We ran r2SCAN+rVV10 on K2NpSc2Se6 (C2/m, monoclinic) and found that its E(VB) − E(VB−1) in the spin channel of the valence-band maximum is 0.03 eV.

When F6FrSe (R-3m, rhombohedral) is calculated with r2SCAN, the E(VB) − E(VB−1) in the spin channel of the valence-band maximum is 2.95 eV.

When Cl8InKMn2 (C2/m, monoclinic) is calculated with r2SCAN+U+rVV10, the E(VB) − E(VB−1) in the spin channel of the valence-band maximum is 0.00 eV.

When Mg3N6NpZr2 (C2/m, monoclinic) is calculated with r2SCAN, the E(VB) − E(VB−1) in the spin channel of the valence-band maximum is 0.08 eV.

We ran r2SCAN+U on VP4O12 (C2/c) and found that its E(VB) − E(VB−1) in the spin channel of the valence-band maximum is 0.00 eV.

We ran r2SCAN+U on Ni5Te2O12 (C2) and found that its E(VB) − E(VB−1) in the spin channel of the valence-band maximum is 0.18 eV.

When O6Sr2TaYb (P21/c, monoclinic) is calculated with r2SCAN, the E(VB) − E(VB−1) in the spin channel of the valence-band maximum is 0.00 eV.

We ran r2SCAN on O5PuTl4 (I4/m, tetragonal) and found that its E(VB) − E(VB−1) in the spin channel of the valence-band maximum is 0.34 eV.

We ran r2SCAN+rVV10 on Na3CaEu2BiSb2 (Amm2) and found that its E(VB) − E(VB−1) in the spin channel of the valence-band maximum is 0.02 eV.

When CoGa2O4 (cobalt gallate) (P4122, tetragonal) is calculated with r2SCAN+U, the E(VB) − E(VB−1) in the spin channel of the valence-band maximum is 0.00 eV.

When Ni2CoV3(PO4)6 (P1) is calculated with r2SCAN+U, the E(VB) − E(VB−1) in the spin channel of the valence-band maximum is 0.22 eV and the energy distance to the opposite-spin VBM is 0.59 eV.

When K2Ac2IrO7 (R-3c) is calculated with r2SCAN, the E(VB) − E(VB−1) in the spin channel of the valence-band maximum is 0.00 eV.

We ran r2SCAN+U on CrF6Pd (P-1, triclinic) and found that its E(VB) − E(VB−1) in the spin channel of the valence-band maximum is 0.21 eV.

We ran r2SCAN+U on Ba2MoO6Pm (C2/m, monoclinic) and found that its E(VB) − E(VB−1) in the spin channel of the valence-band maximum is 1.66 eV.

We ran r2SCAN+U on SrGdCrO4 (I4mm) and found that its E(VB) − E(VB−1) in the spin channel of the valence-band maximum is 0.30 eV.

We ran r2SCAN+rVV10 on orthorhombic copper germanate (Pmma, orthorhombic) and found that its E(VB) − E(VB−1) in the spin channel of the valence-band maximum is 0.00 eV.

When BiK3O9Pu2 (Cm, monoclinic) is calculated with r2SCAN, the E(VB) − E(VB−1) in the spin channel of the valence-band maximum is 0.07 eV.

When tolbachite (copper(II) chloride) (C2/m, monoclinic) is calculated with r2SCAN+rVV10, the E(VB) − E(VB−1) in the spin channel of the valence-band maximum is 0.02 eV.

When FeZr2S4 (Cm) is calculated with r2SCAN, the E(VB) − E(VB−1) in the spin channel of the valence-band maximum is 0.26 eV.

When Cl2NiO6Se2Sr2 (P21/c, monoclinic) is calculated with r2SCAN+U, the E(VB) − E(VB−1) in the spin channel of the valence-band maximum is 0.00 eV.

When KMn(HCO2)3 (C2/c, monoclinic) is calculated with r2SCAN+U, the E(VB) − E(VB−1) in the spin channel of the valence-band maximum is 0.20 eV.

We ran r2SCAN+U on SrCoRhO6 (P1) and found that its E(VB) − E(VB−1) in the spin channel of the valence-band maximum is 0.05 eV.

We ran r2SCAN+rVV10 on ordered Ta0.5Nb0.5Se2 (P-6m2, hexagonal) and found that its E(VB) − E(VB−1) in the spin channel of the valence-band maximum is 0.09 eV.

When GdHPo (P-6m2, hexagonal) is calculated with r2SCAN, the E(VB) − E(VB−1) in the spin channel of the valence-band maximum is 0.00 eV.

We ran r2SCAN+U on FeLaO6RuSr (Pc, monoclinic) and found that its E(VB) − E(VB−1) in the spin channel of the valence-band maximum is 0.00 eV.

We ran r2SCAN on CuF5Rb (P4/mmm, tetragonal) and found that its E(VB) − E(VB−1) in the spin channel of the valence-band maximum is 0.08 eV.

When Ba2CeO6Re (C2/m, monoclinic) is calculated with r2SCAN+U, the E(VB) − E(VB−1) in the spin channel of the valence-band maximum is 0.47 eV.

When F8Li2NpSr (C2, monoclinic) is calculated with r2SCAN, the E(VB) − E(VB−1) in the spin channel of the valence-band maximum is 0.08 eV and the energy distance to the opposite-spin VBM is 2.70 eV.

When Cu2HgO8Ra2Tl2 (I4mm, tetragonal) is calculated with r2SCAN, the E(VB) − E(VB−1) in the spin channel of the valence-band maximum is 0.02 eV.

We ran r2SCAN+U on Co2F7Na2 (C2/m, monoclinic) and found that its E(VB) − E(VB−1) in the spin channel of the valence-band maximum is 0.00 eV and its energy distance to the opposite-spin VBM is 0.26 eV.

When Ca4MnN4 (P-1, triclinic) is calculated with r2SCAN, the E(VB) − E(VB−1) in the spin channel of the valence-band maximum is 0.00 eV.

We ran r2SCAN+U on Mn2NbO7P (Cm, monoclinic) and found that its E(VB) − E(VB−1) in the spin channel of the valence-band maximum is 0.07 eV.